First-principles data

formula	space group	case	functional	remark	result
tetragonal Ta3CrMo2	No. 123	-	DFT (PBEsol)	-	DOS near E_F (about ±0.2 eV) 0.770 states/eV per atom; VRH shear modulus G 76.20 GPa; VRH Young's modulus 206.9 GPa; second-order elastic constant C11 394.5 GPa; second-order elastic constant C12 166.2 GPa; second-order elastic constant C13 164.2 GPa
Ta2W4Nb	R-3m	-	r2SCAN meta-GGA	-	DOS near E_F (about ±0.2 eV) 0.568 states/eV per atom
Ti3ZnGa3Ge2	P-62m	-	r2SCAN meta-GGA	-	DOS near E_F (about ±0.2 eV) 0.544 states/eV per atom
trigonal Au2AgSn2	No. 164	on the lattice of Pd2AgSn2	DFT-LDA	doubtful	DOS near E_F (about ±0.2 eV) 0.327 states/eV per atom
fluorite-type cobalt disilicide	No. 225	-	GW (G0W0@PBEsol)	-	DOS near E_F (about ±0.2 eV) 0.362 states/eV per atom; ⟨v_F⟩ 6.917 10⁵ m/s
tetragonal FeCo2AlC	No. 123	-1% biaxial strain in the (100) plane	revTPSS	-	DOS near E_F (about ±0.2 eV) 0.503 states/eV per atom; DOS spin polarization near E_F -4.18 %; largest atomic spin magnetic moment 0.554 μB
rhombohedral Zr2CO	No. 166	-1% uniaxial strain along [0001]	DFT (PBEsol)	-	DOS near E_F (about ±0.2 eV) 0.295 states/eV per atom; ⟨v_F⟩ 6.996 10⁵ m/s; Drude ħω_p (rms average over x, y and z) 6.088 eV; unscreened plasma energy in the basal plane 6.841 eV; ω_p ∥ c 4.194 eV; (ρλ)_avg over directions 11.13 10⁻¹⁶ Ω m²
tetragonal NbIn2	No. 123	-	rVV10	-	DOS near E_F (about ±0.2 eV) 0.421 states/eV per atom; ⟨v_F⟩ 5.450 10⁵ m/s
orthorhombic NiAu2CuSn2	No. 71	+0.75% uniaxial strain along [001]	vdW-DF2	-	DOS near E_F (about ±0.2 eV) 0.558 states/eV per atom
hexagonal Zr3IrRh2Zn3	No. 189	-	r2SCAN+rVV10	-	DOS near E_F (about ±0.2 eV) 0.743 states/eV per atom
cubic ScAgCuIn	No. 216	+1% biaxial strain in the (001) plane	r2SCAN meta-GGA	-	DOS near E_F (about ±0.2 eV) 0.361 states/eV per atom; ⟨v_F⟩ 6.225 10⁵ m/s; elastic strain energy 1.045 meV per atom; ⟨σ_∥⟩ (tension positive) 0.871 GPa
TaNbAu2	P4/mmm	on the lattice of TaNbPd2	HSE06 hybrid DFT	-	DOS near E_F (about ±0.2 eV) 0.517 states/eV per atom
tetragonal MoAl4	No. 87	-	r2SCAN meta-GGA	-	DOS near E_F (about ±0.2 eV) 0.479 states/eV per atom
trigonal SrCaAu2Al2	No. 164	on the lattice of SrCaAu2Ga2	DFT-LDA	-	DOS near E_F (about ±0.2 eV) 0.638 states/eV per atom
tetragonal ScZr2ZnN	No. 123	-	r2SCAN+D3(BJ)+SOC	-	DOS near E_F (about ±0.2 eV) 0.426 states/eV per atom
monoclinic Sr4AgAs	No. 10	on the lattice of Ba4AgAs	rVV10	-	DOS near E_F (about ±0.2 eV) 0.770 states/eV per atom